DFT results

an isolated pair of neutral Te and I atoms (lowest electronic state found, relative to the separate atoms) was studied in scalar-relativistic r²SCAN (remark: not checked against measurements), where its interaction energy (2.4 Å apart) equals -1.702 eV.

an isolated Na⁰–K⁰ atom pair (lowest-lying state found, measured from the free-atom dissociation limit) was studied in scalar-relativistic PBE0 (remark: not checked against measurements), where its interaction energy (1.5 Å apart) equals 10.03 eV, its interaction energy (1.6 Å apart) equals 6.988 eV, its interaction energy (1.8 Å apart) equals 3.510 eV, its interaction energy (2 Å apart) equals 1.828 eV, its interaction energy (2.2 Å apart) equals 0.920 eV and its interaction energy (2.4 Å apart) equals 0.359 eV.

Within scalar-relativistic MP2, an isolated N⁰–Ga⁰ atom pair (lowest-lying state found, measured from the free-atom dissociation limit) (remark: not checked against measurements) is found to have an interaction energy (0.4 Å apart) of 861.2 eV, an interaction energy (0.45 Å apart) of 603.1 eV, an interaction energy (0.5 Å apart) of 430.7 eV, an interaction energy (0.6 Å apart) of 233.1 eV, an interaction energy (0.7 Å apart) of 134.7 eV and an interaction energy (0.8 Å apart) of 80.92 eV.

Within scalar-relativistic Hartree-Fock, an isolated Si⁰–Y⁰ atom pair (lowest-lying state found, measured from the free-atom dissociation limit) (remark: not checked against measurements) is found to have an interaction energy (0.2 Å apart) of 10189.0 eV, an interaction energy (0.25 Å apart) of 6273.7 eV, an interaction energy (0.3 Å apart) of 4087.3 eV, an interaction energy (0.35 Å apart) of 2811.4 eV, an interaction energy (0.4 Å apart) of 2026.4 eV and an interaction energy (0.45 Å apart) of 1501.4 eV.

Within scalar-relativistic Hartree-Fock, an isolated C⁰–Sc⁰ atom pair (lowest-lying state found, measured from the free-atom dissociation limit) (remark: not checked against measurements) is found to have an interaction energy (0.1 Å apart) of 9332.3 eV, an interaction energy (0.125 Å apart) of 6561.8 eV, an interaction energy (0.15 Å apart) of 4851.2 eV, an interaction energy (0.2 Å apart) of 2879.4 eV, an interaction energy (0.25 Å apart) of 1817.0 eV and an interaction energy (0.3 Å apart) of 1203.0 eV.

Within scalar-relativistic PBE0, an isolated Ni⁰–Re⁰ atom pair (lowest-lying state found, measured from the free-atom dissociation limit) (remark: not checked against measurements; lacks spin-orbit coupling, which matters here) is found to have an interaction energy (1 Å apart) of 138.9 eV, an interaction energy (1.1 Å apart) of 83.04 eV, an interaction energy (1.2 Å apart) of 49.78 eV, an interaction energy (1.3 Å apart) of 29.84 eV, an interaction energy (1.4 Å apart) of 17.81 eV and an interaction energy (1.5 Å apart) of 10.14 eV.

Within scalar-relativistic CCSD(T), an isolated Zr⁰–Au⁰ atom pair (lowest-lying state found, measured from the free-atom dissociation limit) (remark: not checked against measurements) is found to have an interaction energy (0.35 Å apart) of 10639.1 eV, an interaction energy (0.8 Å apart) of 685.2 eV, an interaction energy (0.9 Å apart) of 413.1 eV, an interaction energy (1 Å apart) of 253.8 eV, an interaction energy (1.1 Å apart) of 158.6 eV and an interaction energy (1.2 Å apart) of 100.5 eV.

Within scalar-relativistic Hartree-Fock, an isolated pair of neutral S and Tc atoms (lowest electronic state found, relative to the separate atoms) (remark: not checked against measurements) is found to have an interaction energy (2 Å apart) of -1.141 eV.

an isolated Rb⁰–Tl⁰ atom pair (lowest-lying state found, measured from the free-atom dissociation limit) was studied in scalar-relativistic Hartree-Fock (remark: not checked against measurements; lacks spin-orbit coupling, which matters here), where its interaction energy (1.8 Å apart) equals 15.43 eV, its interaction energy (2 Å apart) equals 8.415 eV, its interaction energy (2.2 Å apart) equals 4.640 eV, its interaction energy (2.4 Å apart) equals 2.551 eV, its interaction energy (2.6 Å apart) equals 1.393 eV and its interaction energy (2.8 Å apart) equals 0.771 eV.

Within scalar-relativistic PBE0, an isolated Sb⁰–Ir⁰ atom pair (lowest-lying state found, measured from the free-atom dissociation limit) (remark: not checked against measurements; lacks spin-orbit coupling, which matters here) is found to have an interaction energy (1.8 Å apart) of 4.505 eV, an interaction energy (2 Å apart) of -0.990 eV and an interaction energy (2.2 Å apart) of -2.562 eV.

an isolated pair of neutral Sr and Cd atoms (lowest electronic state found, relative to the separate atoms) was studied in scalar-relativistic LDA (remark: not checked against measurements), where its interaction energy (0.7 Å apart) equals 912.2 eV, its interaction energy (0.8 Å apart) equals 551.1 eV, its interaction energy (0.9 Å apart) equals 335.3 eV, its interaction energy (1 Å apart) equals 210.2 eV, its interaction energy (1.1 Å apart) equals 136.1 eV and its interaction energy (1.2 Å apart) equals 90.45 eV.

Within scalar-relativistic MP2, an isolated pair of neutral Zr and Ba atoms (lowest electronic state found, relative to the separate atoms) (remark: not checked against measurements) is found to have an interaction energy (0.8 Å apart) of 641.6 eV, an interaction energy (0.9 Å apart) of 412.3 eV, an interaction energy (1 Å apart) of 276.0 eV, an interaction energy (1.1 Å apart) of 187.4 eV, an interaction energy (1.2 Å apart) of 127.5 eV and an interaction energy (1.3 Å apart) of 87.61 eV.